DFT results

Calculations on GdIn (#221) with DFT-r2SCAN yield a Fermi-surface average of vF of 5.200 10⁵ m/s and a maximum atom-resolved spin moment of 6.968 μ_B.
Calculations on L11 NiCu with DFT-PBEsol yield a Fermi-surface average of vF of 3.512 10⁵ m/s.
Calculations on Cd2TeS (P4/mmm) with DFT (LDA) yield a Fermi-surface average of vF of 5.022 10⁵ m/s.
Calculations on Ti2SiGe (#47) with DFT-PBE yield a Fermi-surface average of vF of 3.707 10⁵ m/s.
Calculations on NbN (#225) with DFT (LDA) yield a Fermi-surface average of vF of 8.722 10⁵ m/s.
With LDA (VWN), we obtain for ZrHfN2 (#187) (remark: doubtful) a Fermi-surface average of vF of 4.791 10⁵ m/s.
With r²SCAN+rVV10, we obtain for SbBN2 (#187) (on the lattice of AlBN2) (remark: doubtful) a Fermi-surface average of vF of 3.260 10⁵ m/s.
With DFT-PBEsol, we obtain for dhcp La (started as P63/mmc) (remark: doubtful) a Fermi-surface average of vF of 2.564 10⁵ m/s.
With DFT-PBEsol, we obtain for Ni3Si (#221) a Fermi-surface average of vF of 1.660 10⁵ m/s, a GH of 117.9 GPa, a modulus of elasticity (Hill average) of 303.8 GPa, a c11 of 351.7 GPa, a c12 of 182.3 GPa and a c44 of 147.2 GPa. In the lab, Ni3Si (Pm-3m) shows a Young's modulus of 139.3 GPa.
Calculations on ScAlAs2 (#123) with WC yield a Fermi-surface average of vF of 5.901 10⁵ m/s.
With DFT-r2SCAN, we obtain for ZrN (#194) (remark: doubtful) a Fermi-surface average of vF of 4.652 10⁵ m/s.
Calculations on TiMoN2 (#164) (on the lattice of ZrMoN2) with PBEsol+SOC yield a Fermi-surface average of vF of 3.216 10⁵ m/s.